Formula & Case & Theory & Remark & Result \\
\hline
H₃O⁺-assisted hydrolysis of Cd(OH)(H₂O)₂–TeH (a cluster mimicking CdTe) at the Cd–Te bond in water & hydrolysis reaction, 3 additional explicit waters, etchant concentration 1 mol/L & PBE0-D3(BJ)/SMD//B3LYP-D4 & this method missed its lab check; the metal has fewer neighbors than in many solids, so may react far more easily than its film; the metal may hold too few waters; ωB97M-V's barriers on metals are below measured ones & Gibbs energy of activation at 25 °C taken as the largest increase from the reactants or any preceding minimum 64.1 kJ mol⁻¹; decadic logarithm of the Eyring–Polanyi rate per bond in s⁻¹ at 25 °C with etchant at 1 mol dm⁻³ 1.6 \\
wet-etch reaction in which aqueous F⁻ breaks the Si-Si bond of silicon modeled as a SiH(SiH₃)₂-SiH₃ cluster & 4 additional explicit H₂O, etchant at 1 mol L⁻¹, associative reaction path & r²SCAN-D4/SMD//B3LYP-D4 & this method missed its lab check & Gibbs energy of activation at 25 °C taken as the largest increase from the reactants or any preceding minimum 116.0 kJ mol⁻¹; decadic logarithm of the Eyring–Polanyi rate per bond in s⁻¹ at 25 °C with etchant at 1 mol dm⁻³ -7.5 \\
NH₃-assisted Si(NHSiH₃)(NH₂)₂-NH₂ + H2O reaction (aqueous Si–N cleavage, silicon nitride cluster model) & explicit solvation by 3 further H2O, 1 mol dm⁻³ etchant, associative mechanism as an alternative to the lowest route found & LC-ωPBE-D3(BJ)/SMD//B3LYP-D4 & this method missed its lab check; ωB97M-V's Si-N barriers are far below those from measured etch rates & Gibbs energy of activation at 25 °C taken as the largest increase from the reactants or any preceding minimum 65.1 kJ mol⁻¹ \\
the aqueous cleavage of the Si-Si bond of Si(SiH3)2(OH)-SiH3 (a cluster model of silicon) by NH3 & 3 further explicit waters, etchant at 1 mol/L, a second alternative to the lowest path found, associative path & LC-ωPBE-D3(BJ)/SMD//B3LYP-D4 & this method missed its lab check; rough, as a constrained structure stands in for a saddle & Gibbs energy of activation at 25 °C taken as the largest increase from the reactants or any preceding minimum 133.0 kJ mol⁻¹ \\
the aqueous oxidation of the Ge-Si bond of GeH(SiH3)(OH)-SiH3 (a cluster model of SiGe) by peracetic acid with HF & 3 further explicit waters, etchant at 1 mol/L, its parts already together, an alternative to the lowest path found, multistep oxidation & r²SCAN-D4/SMD//B3LYP-D4 & this method missed its lab check; ωB97M-V's barriers for Ge and SiGe are far above those from measured etch rates & Gibbs energy of activation at 25 °C taken as the largest increase from the reactants or any preceding minimum 63.0 kJ mol⁻¹ \\
aqueous cleavage of the Si-Si bond of SiH(OSiH3)2-SiH3 (a cluster model of silicon's native oxide) by water (helped by NH3) & explicit solvation by 3 further H2O, 1 mol dm⁻³ etchant, associative mechanism as an alternative to the lowest route found & ωB97M-V/C-PCM//B3LYP-D4 & this method missed its lab check & Gibbs energy of activation at 25 °C taken as the largest increase from the reactants or any preceding minimum 56.6 kJ mol⁻¹ \\
the aqueous cleavage of the B-O bond of B(OH)2-OSi(OH)3 (a cluster model of borosilicate glass) by HF & 2 further explicit waters, etchant at 1 mol/L, associative path & LC-ωPBE-D3(BJ)/SMD//B3LYP-D4 & this method missed its lab check & Gibbs energy of activation at 25 °C taken as the largest increase from the reactants or any preceding minimum 62.8 kJ mol⁻¹; decadic logarithm of the Eyring–Polanyi rate per bond in s⁻¹ at 25 °C with etchant at 1 mol dm⁻³ 1.8 \\
aqueous cleavage of the Zn-O bond of Zn(OH)(H2O)2-OZn(OH)(H2O)2 (a cluster model of an oxide of In, Ga, Zn or Sn, such as IGZO or ITO) by HF2⁻ with NH4⁺ & 1 M preassembled etchant plus 3 more explicit water molecules, initial binding of the incoming ligand at the metal, not the lowest channel identified & ωB97M-V/SMD//B3LYP-D4 & this method missed its lab check; the metal has fewer neighbors than in many solids, so may react far more easily than its film; the metal may hold too few waters; ωB97M-V's barriers on metals are below measured ones; forms with a further bridge, which can be much lower, were left out & Gibbs energy of activation at 25 °C taken as the largest increase from the reactants or any preceding minimum 70.4 kJ mol⁻¹ \\
Si–N bond cleavage in the silicon nitride cluster model Si(NH₂)₃-NH₂ by HF with H₃PO₄ in aqueous solution & extra explicit H2O: 3, etchant: 1 mol/L, preassociated, mechanism: associative & LC-ωPBE-D3(BJ)/SMD//B3LYP-D4 & this method missed its lab check; another of the molecules may react from a side branch more easily; ωB97M-V's Si-N barriers are far below those from measured etch rates & largest free energy barrier at 25 °C measured from the reactants or any preceding on- or off-pathway minimum 41.5 kJ mol⁻¹; base-10 logarithm of the per-bond Eyring rate in s⁻¹ at 25 °C and a pre-associated etchant concentration of 1 mol L⁻¹ 5.5 \\
H₃PO₄ etching of the Si–O bond of Si(CH₃)₂–O in the cyclic cluster Si(CH₃)₂O(SiH₂O)₂ modelling a low-k organosilicate, in aqueous solution & explicit solvation by 3 further H2O, 1 mol dm⁻³ etchant, associative mechanism as an alternative to the lowest route found & LC-ωPBE-D3(BJ)/SMD//B3LYP-D4 & this method missed its lab check & Gibbs energy of activation at 25 °C taken as the largest increase from the reactants or any preceding minimum 101.5 kJ mol⁻¹ \\
HF₂⁻-induced splitting of the Si–Si linkage in SiH₂(OH)-SiH₃ (a molecular model of silicon) in water with NH₄⁺ present & 3 extra explicit H2O, [preassociated etchant] = 1 M, associative alternative to the lowest-energy path found & ωB97M-V/SMD//B3LYP-D4 & this method missed its lab check & Gibbs energy of activation at 25 °C taken as the largest increase from the reactants or any preceding minimum 76.8 kJ mol⁻¹ \\
wet-etch reaction in which aqueous F⁻ breaks the Si-Si bond of silicon modeled as a Si(OH)₃-SiH₂F cluster & 3 additional explicit H₂O, etchant at 1 mol L⁻¹, associative reaction path & LC-ωPBE-D3(BJ)/SMD//B3LYP-D4 & this method missed its lab check & Gibbs energy of activation at 25 °C taken as the largest increase from the reactants or any preceding minimum 70.4 kJ mol⁻¹; decadic logarithm of the Eyring–Polanyi rate per bond in s⁻¹ at 25 °C with etchant at 1 mol dm⁻³ 0.5 \\